## a-InGaZnO₄ model prepared by cooling at 270 K/ps, O atom (neighbours Zn at 1.97 Å (which has 4 O), In at 2.07 Å (5 O), Zn at 2.07 Å (4 O), In at 2.20 Å (5 O)), defect-free, melt-quenched sample 5, broadened by 1 eV, energy scale aligned to the experimental peak of ZnO
r²SCAN with half a core hole results
remark: such values missed their lab check; a learned potential made the glass
onset energy of the oxygen K-edge NEXAFS spectrum at the 0.25 Mb level: 531.89 eV
intensity-weighted mean energy of the O K-edge absorption (528–548 eV): 538.61 eV
photon energy of the 1st of 3 absorption maxima at the oxygen K edge: 533.8 eV
O K-edge photoabsorption peak location (no. 2 of 3): 536.9 eV
oxygen K-edge NEXAFS peak position (3rd peak out of 3): 543.4 eV

## amorphous In-Ga oxide (In:Ga = 1:2), O atom (neighbours Ga at 1.79 Å (which has 4 O), In at 2.02 Å (5 O), In at 2.12 Å (6 O)), defect-free, quenched sample 3, 1 eV broadening, energy scale calibrated to ZnO's measured peak
r²SCAN with a full core hole results
remark: such values missed their lab check; a learned potential made the glass
onset energy of the oxygen K-edge NEXAFS spectrum at the 0.25 Mb level: 532.22 eV
intensity-weighted mean energy of the O K-edge absorption (528–548 eV): 538.71 eV
photon energy of the 1st of 3 absorption maxima at the oxygen K edge: 534.1 eV
O K-edge photoabsorption peak location (no. 2 of 3): 536.1 eV
oxygen K-edge NEXAFS peak position (3rd peak out of 3): 539.4 eV